Computed values

When a (100) film of TiIrAu (about 13 Å thick (on the ordered crystal's own axes), with Cu for the outermost Au) is calculated with HSE, the calculated band-gap energy is 0.00 eV. We ran GGA-PBEsol on a (110) slab of Ga2GeSe (space group I-42d, tetragonal) (slab thickness = 10.1 Å) and found that its surface energy σ is 0.60 J/m².